| Crystal | Case | Theory | Remark | Initial-state Zn 1s core-level shift (CLS) from the mean Zn binding energy in the defect-free film [eV] | Defect-induced initial-state shift in the Zn 1s binding energy of the same atom [eV] |
|---|---|---|---|---|---|
| non-crystalline In-Zn oxide of metal composition In:Zn = 5:1 | Zn atom (bonded to 3 O; to 4 O without the defect; 3.85 Å from the defect) at an O vacancy (charge +2; the missing O was bonded to 2 In and 2 Zn; nearest metals Zn at 2.3 Å, In at 2.4 Å, In at 2.4 Å, Zn at 2.7 Å and In at 3.8 Å) | DFT (r2SCAN) | not checked against measurements; a learned potential made the glass; without the cell's charged background, about 0.2 eV higher per unit of positive charge; with the core hole its sign may differ | 0.72 | 0.70 |